Simulation summary

AlN, defect pair of a S dopant on a N site and a N vacancy (SN–VN), charge -1, spin 1/2, about C1 symmetry, nucleus: Al with 2 N at 1.97 to 2.00 Å, 1 S at 2.33 Å and 1 Al at 2.45 Å, 2.81 Å from the atom with the most spin by HSE06 (remark: the isotropic part lacks core polarization) → smallest-magnitude principal value of the ²⁷Al hyperfine tensor -3.47 MHz, intermediate-magnitude principal value of the ²⁷Al hyperfine tensor -35.6 MHz, aluminum-27 A-tensor principal value with the largest magnitude -43.1 MHz
θ-Al2O3 (No. 12), defect pair of a F dopant on an O site and a Ga dopant on an Al site (FO–GaAl), charge 0, spin 1/2, on the Al site with 4 O at a mean 1.77 Å and the O site with 3 Al at a mean 1.83 Å, about Cs symmetry, nucleus: Al with 6 O at 1.82 to 2.02 Å, 3.25 Å from the atom with the most spin, mean of 2 alike by HSE06 (remark: this charge is never the stable one; the isotropic part lacks core polarization) → smallest-magnitude principal value of the ²⁷Al hyperfine tensor 20.3 MHz, intermediate-magnitude principal value of the ²⁷Al hyperfine tensor 20.7 MHz, aluminum-27 A-tensor principal value with the largest magnitude 23.8 MHz
wurtzite GaN (P63mc), Al on Ga's site next to Cd on Ga's site, charge 0, spin 1/2, about Cs symmetry, nucleus: Al with 4 N at 1.85 to 1.91 Å, part of the defect, 3.38 Å from the atom with the most spin by HSE06 (remark: the isotropic part lacks core polarization) → smallest-magnitude principal value of the ²⁷Al hyperfine tensor -1.71 MHz, intermediate-magnitude principal value of the ²⁷Al hyperfine tensor -2.13 MHz, aluminum-27 A-tensor principal value with the largest magnitude -2.83 MHz
HfO2 (Pca21), Al on Hf's site next to Si on Hf's site, charge 0, spin 1/2, about C1 symmetry, nucleus: Al with 5 O at 1.86 to 1.95 Å, part of the defect, 1.95 Å from the atom with the most spin by HSE06 (remark: a lower, rearranged state exists; the electron may be partly the host's own; the isotropic part lacks core polarization) → smallest-magnitude principal value of the ²⁷Al hyperfine tensor -24.7 MHz, intermediate-magnitude principal value of the ²⁷Al hyperfine tensor -27.2 MHz, aluminum-27 A-tensor principal value with the largest magnitude -27.3 MHz
HfO4Zr (No. 7), defect pair of an Al dopant on a Zr site and a La dopant on a Zr site (AlZr–LaZr), polar orthorhombic phase, Hf and Zr in alternate (001) planes, charge -1, spin 1/2, about C1 symmetry, nucleus: Al with 4 O at 1.82 to 1.87 Å, part of the defect, 2.82 Å from the atom with the most spin by HSE06 (remark: this charge is never the stable one; the isotropic part lacks core polarization) → smallest-magnitude principal value of the ²⁷Al hyperfine tensor -10.3 MHz, intermediate-magnitude principal value of the ²⁷Al hyperfine tensor -12.5 MHz, aluminum-27 A-tensor principal value with the largest magnitude -12.8 MHz